Relaxed structures from a DFT study of the aqueous cleavage of the Si-O bond of Si(CH3)(OH)2-OSi(OH)3 (a cluster model of a low-k organosilicate) by HF2⁻; 3 further explicit waters

They can include metastable forms and fragments. Learned potentials proposed many of the starting structures.

The reactants' complex (1 C, 2 F, 15 H, 9 O and 2 Si atoms, charge -1, singlet), relaxed in B3LYP-D4 in a continuum of water:
29
pbc="F F F"
C 1.868 3.068 -0.346
Si 1.27 1.346 -0.088
O 2.513 0.317 -0.365
O 0.735 1.076 1.453
O 0.026 1.046 -1.118
Si -1.292 0.223 -1.583
O -2.146 1.28 -2.493
O -2.189 -0.214 -0.282
O -0.899 -1.069 -2.497
F 0.288 -3.075 -1.236
F 2.131 -2.33 -0.108
O 0.828 -1.6 2.246
O -1.89 1.567 1.819
O -1.417 -2.466 0.88
H 1.058 3.788 -0.15
H 2.213 3.211 -1.383
H 2.705 3.298 0.332
H 2.375 -0.656 -0.285
H -0.207 1.317 1.665
H -2.996 0.995 -2.857
H -1.947 -1.076 0.177
H -0.445 -1.836 -2.068
H 1.23 -2.708 -0.679
H 1.4 -1.956 1.536
H 0.808 -0.635 2.055
H -2.245 1.203 2.645
H -2.156 0.927 1.118
H -0.933 -2.881 0.137
H -0.687 -2.161 1.475

An intermediate (1 C, 2 F, 15 H, 9 O and 2 Si atoms, charge -1, singlet), relaxed in B3LYP-D4 in a continuum of water:
29
pbc="F F F"
C -3.187 0.373 -0.122
Si -1.858 -0.109 1.103
O -1.372 0.992 2.288
O -1.071 -1.603 0.953
O -0.531 0.587 0.017
Si 0.641 1.687 0.344
O 0.027 3.05 1.025
O 1.773 1.03 1.324
O 1.307 2.229 -1.051
F -0.468 -0.472 -2.129
F -2.982 -0.831 2.238
O 2.146 0.057 -2.55
O 1.652 -1.636 1.345
O 3.082 -2.033 -0.985
H -2.994 -0.089 -1.103
H -3.167 1.464 -0.277
H -4.197 0.086 0.203
H -1.86 0.902 3.118
H -0.508 -0.013 -1.193
H -0.595 2.812 1.737
H 1.777 0.032 1.384
H 1.738 1.556 -1.627
H -1.514 -2.306 1.45
H 1.207 -0.218 -2.638
H 2.479 0.168 -3.454
H 2.111 -1.853 0.5
H 0.685 -1.708 1.157
H 2.801 -1.307 -1.59
H 2.877 -2.85 -1.465
